DFT results

Ba2Au2SnSbGe4 (Amm2) was studied in PBEsol, where its average volume per atom equals 24.2 Å^3/atom.